Calculated properties

TaFePtPd (I-4m2, no. 119), (001) in-plane biaxial strain of -1% by MS1 → volume 14.3 Å³ per atom
Hf2TiRu3Fe3Pb3 (Imm2, no. 44) by DFT (r2SCAN) (remark: without LO-TO splitting) → top optical phonon 236 cm⁻¹